Computed values

Crystal	System	Method	Remark	Result
hydroxylated wurtzite ZnO(0001) (5.6 bridging OH/nm²)	surface O atom (bonded to H and Zn, and to Sn of the adsorbate; 0.7 Å above the adsorbate-free surface's top heavy atom) beside the adsorbed product of the step O-H* + Sn(OMe)4 → O-Sn(OMe)3* + MeOH, adsorbate coverage of 0.92 per nm²	r²SCAN ΔSCF on r²SCAN+rVV10 geometries	its lab check passed, but had no case like this; the slab has an unscreened polarization field; the product may have lower forms	O 1s XPS shift due to final-state effects, measured from the substrate's own peak 1.06 eV
SiO2/GaN stack with interfaces on the polar GaN faces	O atom (bonded to 4 Ga at 1.91 to 2.08 Å; 0.2 Å from the defect's centre; 1.4 Å into the GaN from the interface at the Ga face (0001) of GaN) at an N vacancy (charge +3; 1.3 Å into the GaN from the interface at the Ga face (0001) of GaN) in a stack	PBEsol ΔSCF on HSE06 geometries	atoms' shifts narrowly missed their lab check; one small model of the interface; includes a wider rearrangement of the stack; atoms move off their sites; includes this model's interface dipole	ΔBE(O 1s), final-state component, w.r.t. avg. BE inside defect-free a-SiO2 -2.05 eV